Simulation summary

Calculations on tetragonal In2PSb (P-4m2) (P-4m2 ordering, 67% unlike pairs) with PBE yield an energy difference ΔE with respect to the Pmm2 ordered configuration of 3.522 meV per atom.

Calculations on W3MoSe8 (Cmcm) with LAK (remark: doubtful: it includes the strain energy of another functional's geometry) yield an energy difference ΔE with respect to the Pmm2 ordered configuration of -0.563 meV per atom.